| Formula | Symmetry | System | Theory | Remark | Result |
|---|---|---|---|---|---|
| cubic AcMgNi4 | F-43m | - | r2SCAN | - | net moment 0.13 μB per atom |
| trigonal Ca5Cu6PbP6 | P-31m | - | r2SCAN | - | bulk modulus 80 GPa |
| trigonal Sc3In2B4 | P-3m1 | - | r2SCAN | - | energy of formation -0.66 eV per atom |
| tetragonal Ca4GdO4N | I4/m | - | r2SCAN | the magnetic order is undecided | net moment 0.70 μB per atom |
| tetragonal Nb4N5 | I4/m | - | r2SCAN | - | shear modulus 170 GPa; Young's modulus 427 GPa |
| monoclinic RuOsP4 | P2/m | - | r2SCAN+rVV10 | - | energy of formation -0.66 eV per atom |
| Mg24HgZn7O32 | P4/mmm | - | r2SCAN | - | energy of formation -2.55 eV per atom |
| orthorhombic Ca2OSe | Pmmn | - | r2SCAN | - | bulk modulus 67 GPa |
| trigonal Zr3TaC3Bi2 | P3m1 | - | r2SCAN | - | bulk modulus 66 GPa |
| (120) orthorhombic ordered Mg0.2Zn0.8O surface | Pna2_1 | - | r2SCAN | - | surface energy 1.19 J/m² |
| monoclinic La12IrNb3O28 | Pm | - | HSE06 | the magnetic order is undecided | largest atomic moment 0.92 μB; magnetisation 0.04 T |
| orthorhombic W8Mo5Te26 | Ama2 | - | r2SCAN+rVV10 | - | density 8.32 g/cm³; energy above competing phases 37 meV/atom; cohesive energy 4.31 eV/atom |
| Ca2AlTaO6 | R3 | (2-1-13) surface | r2SCAN | - | surface energy 1.13 J/m² |
| triclinic RbSeS | P-1 | - | r2SCAN+rVV10 | - | density 3.41 g/cm³; energy above competing phases 41 meV/atom; cohesive energy 2.99 eV/atom |
| N-Nb2O5 | - | - | DD-RSH-CAM with spin-orbit coupling | - | computed excess of the least direct gap over the band gap by DD-RSH-CAM 0.48 eV |
| (023) orthorhombic Zr3As surface | Cmcm | - | r2SCAN | - | work function 3.80 eV |